Simulation summary

Compound  System  Functional  Remark  Result
amorphous InGaZnO_x (In/Ga/Zn molar ratio 1/2/1)  Ga atom (neighbours O at 1.85, 1.87, 1.88, 2.08 and 2.14 Å; nearest metal In at 2.99 Å), defect-free, quenched sample 7  HSE06 ΔSCF on r2SCAN geometries  not checked against measurements; a learned potential made the glass  Ga 2p core-level shift (CLS) from the mean Ga binding energy in the pristine film 0.06 eV
CHCCHCHO* dissociation to CHCCHCO* + H* at the (100) surface of rhodium  -  rev-vdW-DF2  this method missed its lab check  activation energy from the adsorbed reactant 0.66 eV
GaAlAs2 (P-4m2) with Cd on 12.5% of the Ga sites (1.4×10²¹ cm⁻³)  ordered alloy, periodic array of neutral dopants, at the undoped r2SCAN lattice, no spin-orbit coupling  LAK on r2SCAN geometries  not checked against measurements  dopant-induced energy shift of the lowest-lying state split from the valence-band edge -0.622 eV; VBM spectral weight (lowest split component) 10 %; valence band edge shift due to doping (second split component from the bottom) 0.195 eV; spectral weight carried by the second-lowest component of the split valence band maximum 88 %
Mo(CH2CHCH2)Cp(CO)2 adsorbed on Mo(321) precovered with 10.8 NH per nm²  1.67 nm² cell  rev-vdW-DF2  this method missed its lab check on clean surfaces; an adsorbed state may be short-lived; it may split as it lands  adsorbate binding energy (negative = attractive) -0.68 eV
an O vacancy near the interface of HfO2/SiO2 on Si(001) (model 2)  0.6 Å into the amorphous SiO2 from interface 3, the second interface of SiO2 with HfO2, at a site bonded to 1 Hf + 1 Si  HSE06  one site in one model; one charge is only metastable; a nearby site is lower; a lower state of another sort isn't counted; this method missed its lab check; includes rebonding  vertical transition level relative to the Si valence band maximum, q = +2 → +1 1.89 eV; ionic relaxation energy in charge state +1 after a vertical transition from charge state +2 1.90 eV; configuration coordinate displacement ΔQ for the +2/+1 transition 10.8 amu^½ Å
C dangling bond (backed by three Si, a C adatom over a second-layer C) with added Cl near the interface of SiO2 on the polar faces of 4H-SiC  0.4 Å into the amorphous SiO2 from interface 1, the Si face, (0001), of 4H-SiC against SiO2  r2SCAN  one site in one model; a lower structure may be missing; the passivant also bonds to other atoms; the defect moves or rebonds away from this site; the same calculation in HSE06 missed its lab check  thermodynamic charge-state transition energy (+2/0) measured from the valence band top of 4H-SiC 0.58 eV
bare Ti(0001) surface  surface Ti atom (bonded to 9 Ti, and to O, F and C of the adsorbate; level with the adsorbate-free surface's top heavy atom) beside reacted hexafluoroacetylacetone (enol) (split into C5HF4O2 (on Ti), 2 × F (on Ti) and H (on Ti)), coverage 0.84 per nm²  r2SCAN ΔSCF on r2SCAN+rVV10 geometries  its lab check passed, but had no case like this; other products may be lower  Ti 2p3/2 core-level binding energy relative to EF (calibrated against one experimental peak) 454.02 eV; Ti 2p3/2 core-level shift with respect to the substrate line 0.29 eV; Ti 2p3/2 core-level shift excluding final-state screening, relative to the same line of the substrate 0.44 eV; Ti 2p3/2 final-state shift vs. the substrate line -0.15 eV
polar orthorhombic (Pca21) ZrO2 with Sr on 6.25% of the cation sites and Ta on 12.5% of the cation sites  stress-free, one quasi-random Zr26Ta4Sr2O64 cell, uniform polarization reversal with the polar and spacer layers swapping roles  LDA  not checked against measurements  total energy change on polarization reversal with the dopant configuration frozen 4.9 meV per formula unit; ferroelectric polarization Ps along c, half of the total reversal 2P_s 51.6 μC/cm2